Calculated properties

compound & space group & case & theory & remark & isotropic ⁵⁷Fe hyperfine coupling constant A$_{iso}$ [MHz] & anisotropic ⁵⁷Fe hyperfine coupling constant b (A∥ = a + 2b) [MHz] \\
\hline
wurtzite GaN & P6$_{3}$mc & complex of Fe replacing Ga and O replacing N (Fe$_\text{Ga}$–O$_\text{N}$), charge 0, spin 2, about Cs symmetry, nucleus: Fe with 3 N at 1.98 to 2.07 Å and 1 O at 2.20 Å, part of the defect and with the most spin & HSE06 & transition-metal guests' couplings missed their lab check; the orbital term is left out, and may be large & -11.2 & 5.75 \\